When a V_O–NH complex near the a-SiO2/a-InGaZnO4 interface (model 2) (z = 1.2 Å into amorphous InGaZnO4, with z = 0 at interface 1) is calculated with HISS (remark: one site in one model; the defect moves or rebonds away from this site; a nearby site is lower; a lower structure may be missing; not checked against measurements), the defect passivation energy versus isolated N2 and H2 molecules, negative if exothermic, EF at mid-gap of amorphous InGaZnO4 is 1.38 eV and the energy change on passivating with NH3 and liberating H2 (negative if exothermic), EF at mid-gap of amorphous InGaZnO4 is 2.61 eV.

We ran r²SCAN on an O-vacancy defect with NH added, near the a-HfO2/a-InGa3Zn2O8 heterointerface (z = 0.2 Å into amorphous HfO2, with z = 0 at interface 1) (remark: one site in one model; includes a wider rearrangement of the stack; a lower structure may be missing; the passivant doesn't stay bonded at the defect; not checked against measurements) and found that its defect passivation energy versus isolated N2 and H2 molecules, negative if exothermic, EF at mid-gap of amorphous InGa3Zn2O8 is -0.74 eV and its energy change on passivating with NH3 and liberating H2 (negative if exothermic), EF at mid-gap of amorphous InGa3Zn2O8 is 0.25 eV.

We ran HSE06 on a Si dangling bond (backed by two Ge and one Si) with added NH2 near the interface of HfO2/SiO2 on Si0.75Ge0.25(001) strained to Si (0.6 Å inside Si0.75Ge0.25 from its lower (001) interface with SiO2 (interface 4)) (remark: one site in one model; the site was built around H, so may be tight; a lower structure may be missing; the passivant also bonds to other atoms; not checked against measurements) and found that its passivation reaction energy (negative if exothermic) exchanging atoms with N2 molecules and H2 molecules (Fermi level at mid-gap of Si0.75Ge0.25) is -1.74 eV and its passivation reaction energy (negative if exothermic) from NH3, releasing 1/2 H2 (Fermi level at mid-gap of Si0.75Ge0.25) is -0.62 eV.